Simulation summary

According to r2SCAN+rVV10//rev-vdW-DF2, the reaction MoO((CH3)3CN)* → MoO* + (CH3)3CN* on Mo(111) (remark: the same calculation in rev-vdW-DF2 missed its lab check) has an activation barrier from the adsorbed reactant of 1.31 eV.